Simulation summary

crystal, system, functional, activation barrier from the adsorbed reactant [eV]
H elimination from cyclo[C(CH2CH3)CH2CH2CHCH]* giving EtCpH* + H* on Ir(100), EtCpH: 1-ethylcyclopentadiene, RPBE//rev-vdW-DF2, 0.19